First-principles data

ωB97M-V//r2SCAN+rVV10 run on β-ZrF₄ (100) facet, reaction Zr(PMe3)2* + 4 F* → Zr vacancy + ZrF4(PMe3)2(g) at a top Zr atom (originally bonded to 6 F), 1.54 nm² surface cell (remark: not checked against measurements; a state may be metastable) finished: etch product desorption energy = 3.99 eV
ωB97M-V//r2SCAN+rVV10 run on clean amorphous Al₂O₃ surface, reaction AlCl3(py)* + 3 H* (on O) → Al vacancy holding 3 H + AlCl3(py)(g) (py = pyridine) at a top Al atom (originally bonded to 3 O), 1.11 nm² surface cell (remark: not checked against measurements; one patch of a glass that a learned potential made) finished: etch product desorption energy = 2.54 eV
r2SCAN+rVV10 run on fluorinated m-HfO₂(-111) with 18.3 F/nm², reaction Hf(CH3COO)2* + 2 F* → Hf vacancy + HfF2(CH3COO)2(g) at a top Hf atom (originally bonded to already come out onto the surface, 6.3 Å from its site, and has 6 F), with surface reconstruction, 1.31 nm² surface cell (remark: not checked against measurements; crowded by its periodic images; the surface has many rebuilt forms, and lower ones may exist; the surface is metastable, as it has a lower form) finished: etch product desorption energy = 3.77 eV
r2SCAN+rVV10 run on β-Ga₂O₃(010) slab with a fluorinated surface holding 11.6 F per nm², reaction Ga(CH3CN)* + 3 F* → Ga vacancy + GaF3(CH3CN)(g) at a top Ga atom (originally bonded to 3 F and 2 O), 1.37 nm² surface cell (remark: not checked against measurements; the surface is metastable, as it has a lower form) finished: etch product desorption energy = 5.25 eV
r2SCAN+rVV10 run on Ru(0001) with an adatom, reaction RuCl2(PMe3)* → RuCl2(PMe3)(g) at the added Ru atom (originally bonded to 3 Ru), 1.57 nm² surface cell (remark: not checked against measurements; a state may be metastable; another spin state is close in energy; its electronic state is in doubt) finished: etch product desorption energy = 4.32 eV
rev-vdW-DF2//r2SCAN+rVV10 run on NiCl₂ (10-14), reaction NiH* + Cl* → Ni vacancy + NiHCl(g) at a top Ni atom (originally bonded to 5 Cl), 1.44 nm² surface cell (remark: not checked against measurements; a state may be metastable) finished: etch product desorption energy = 2.90 eV
ωB97M-V//r2SCAN+rVV10 run on GaF3(01-12) at its fivefold site, reaction Ga(HCOO)* + 2 F* → Ga vacancy + GaF2(HCOO)(g) at a top Ga atom (originally bonded to 5 F), 2.01 nm² cell (remark: not checked against measurements) finished: etch product desorption energy = 5.25 eV
ωB97M-V//r2SCAN+rVV10 run on pristine MgO(100) surface, reaction Mg(acnac)2* + 2 H* (on O) → Mg vacancy holding 2 H + Mg(acnac)2(g) (acnac = 4-iminopent-2-en-2-olate) at a top Mg atom (originally bonded to 5 O), 1.41 nm² surface cell (remark: not checked against measurements) finished: etch product desorption energy = 2.91 eV
ωB97M-V//r2SCAN+rVV10 run on β-ZrF₄(100) plus one ZrF₄ formula unit, reaction Zr(NMe2)* + 3 F* → ZrF3(NMe2)(g) at the added Zr atom (originally bonded to 6 F), 1.54 nm² surface cell (remark: not checked against measurements) finished: etch product desorption energy = 2.41 eV
rev-vdW-DF2//r2SCAN+rVV10 run on Co(0001) with an adatom, reaction Co(CH3COO)* → Co(CH3COO)(g) at the added Co atom (originally bonded to 3 Co), 1.31 nm² surface cell (remark: not checked against measurements; its electronic state is in doubt) finished: etch product desorption energy = 4.17 eV
r2SCAN+rVV10 run on MnCl2(10-14), reaction Mn(PMe3)* + 2 Cl* → Mn vacancy + MnCl2(PMe3)(g) at a top Mn atom (originally bonded to 5 Cl), 1.58 nm² cell (remark: not checked against measurements) finished: etch product desorption energy = 2.91 eV
ωB97M-V//r2SCAN+rVV10 run on HfF₄(100) with a single HfF₄ unit added, reaction Hf(TMEDA)* + 4 F* → HfF4(TMEDA)(g) (TMEDA = tetramethylethylenediamine) at the added Hf atom (originally bonded to 6 F), 1.52 nm² surface cell (remark: not checked against measurements) finished: etch product desorption energy = 3.01 eV